Simulation summary

[PET-OMat-S (machine-learned potential)] Ba2HgSbBi (Cmc2_1), S_Sb, 1 in every 6 substituted: substitution energy = -1.44 eV
[GGA-PBEsol] TaSi2 (P3_112), Al_Ta, 1 in every 9 substituted: substitution energy = 3.01 eV
[GGA-PBEsol] Ba2GeAs2 (P2_1/c), Si_As (site 2 of 2), 1 in every 16 substituted: substitution energy = 1.89 eV
[optB88-vdW] In4Al3As6Sb (Cm), Zn_In (site 1 of 4), 1 in every 12 substituted (remark: doubtful: it includes the strain energy of another functional's geometry): substitution energy = 0.39 eV
[GGA-PBEsol] CdAs2 (I4_122), Cr_Cd, 1 in every 16 substituted: substitution energy = 1.54 eV
[BEEF-vdW] Pb3SnSSe3 (Pmm2), P_Se (site 2 of 3), 1 in every 12 substituted (remark: doubtful: the cells may differ in a second way, such as a distortion that only some of them made, so their differences needn't come from the stated change): substitution energy = 1.55 eV
[GGA-PBEsol] MgNiP (P6_3/mmc), S_P, 1 in every 8 substituted: substitution energy = -0.47 eV
[SevenNet-0 (machine-learned potential)] MnPd5S (P4/mmm), vanadium replacing Mn, 1 in every 4 substituted: substitution energy = -0.01 eV
[r²SCAN+rVV10+SOC] HfNi2Si2 (I4/mmm), K_Hf, 1 in every 5 substituted (remark: doubtful: it includes the strain energy of another functional's geometry): substitution energy = 4.13 eV
[r²SCAN] PtPdAgGa (P4mm), Sn substituting for Ga, 1 in 8: substitution energy = 1.06 eV
[HSE] Si2CN4 (Pc), vanadium replacing Si, 1 in every 8 substituted: substitution energy = 1.17 eV
[r²SCAN] Ir4Zn3Si (I4/mmm), In_Zn (14-fold site), 1 in every 12 substituted (remark: doubtful): substitution energy = 0.49 eV
[HSE] Ti2As (P31m), Ta_Ti (11-fold site), 1 in every 18 substituted: substitution energy = 0.93 eV
[r²SCAN+rVV10] MgCu2SiS4 (Pmn2_1), Ti_Cu, 1 in every 8 substituted (remark: doubtful: it includes the strain energy of another functional's geometry): substitution energy = 0.74 eV
[r²SCAN] Ta3NbV2C6 (P4mm), Ti_V (site 1 of 2), 1 in every 8 substituted: substitution energy = -1.37 eV
[HSE] In6GaN7 (R-3), Ti_In, 1 in every 12 substituted: substitution energy = -2.60 eV